Simulation summary

According to PBE+D3(BJ), Fe at the W position (Fe_W) in TaWS4 in P-6m2, no. 187 (1 out of 4) has a unit-cell parameter a of 3.228 angstrom, a c of 11.90 angstrom, an average bond length at the dopant site (6 nearest neighbors) of 2.338 angstrom and a relative change in volume per atom of -1.060 %.

At the PET-MAD-S 1.6+D3(BJ) (machine-learned potential) level, GaAl4As5 in I-4 shows a formation energy of -0.56 eV atom⁻¹.